| formula | case | method | remark | absolute IR intensity A per cell (E-field perpendicular to the surface) [km/mol] |
|---|---|---|---|---|
| (101) surface of α-cristobalite SiO2 with 4.9 Q³ silanols/nm² | band of the O-H stretch of hydrogen-bonded OH bonded to Si (the higher in wavenumber of 2 such; one mode per cell) at the reacting site after the step Si-O-H* + HfCl4 → Si-O-HfCl3* + HCl (earlier: SiCl4 binds at O-H and loses Cl as HCl, then H2O replaces the grafted group's Cl with OH, releasing HCl (three times)), simulation cell of 1.6 nm² | r2SCAN+rVV10 | not checked against measurements; the product may have lower forms | 130 |
| otherwise H-passivated (110) surface of Si | band of the bend of SiH bonded to three Si (4 modes per cell) at the reacting site after the step Ga(CH3)3(g) → Ga(CH3)2* + CH3* (at two bonded surface atoms (bare Si and bare Si)), simulation cell of 1.3 nm² | PBEsol | not checked against measurements; the product may have lower forms | 2.5 |